According to r²SCAN with semicore states, an O atom (bonded to 3 In and 1 Ga at 1.86 to 2.40 Å) in indium gallium oxide (amorphous, 3 In per 1 Ga) (no defects, quench #7) (remark: such values missed their lab check; a learned potential made the glass) has a quadrupole coupling C_Q of ¹⁷O of -2.97 MHz.